With MACE-MPA-0 (machine-learned potential), we obtain for Ta3CaSr2O9 in Cmmm a lowest q = 0 optical phonon frequency ν_opt (minus sign if imaginary) of -113.9 1/cm.

Calculations on WZrN2 in P-6m2 with GGA-PBEsol yield a DOS near E_F (about ±0.2 eV) of 0.229 states/eV per atom and a mean Fermi velocity ⟨v_F⟩ of 2.861 10⁵ m/s.